formula, system, method, remark, electronic energy of adduct IM1 with respect to the separated reactants [kJ mol⁻¹], second-transition-state electronic energy ΔE measured from the isolated reactants (Si–O bond making) [kJ mol⁻¹], "E_el(INT2, adduct) − E_el(separated reactants) [kJ mol⁻¹]", electronic energy change from the separated reactants to transition state 3 (Si-Ge bond dissociation) [kJ mol⁻¹], "third-intermediate electronic energy relative to separated reactants, after bond scission with a new group on the centre [kJ mol⁻¹]", "ΔE_elec(separated reactants → TS4, H transfer) [kJ mol⁻¹]"
F⁻-induced Si–Ge bond scission in the SiGe model cluster SiF3-Ge(GeH3)3 in water, "extra explicit waters: 3, etchant: 1 M, mechanism: associative", ωB97M-V/SMD//B3LYP-D4, this method missed its lab check, -95.0, -80.3, -101.0, -73.6, -77.8, -72.3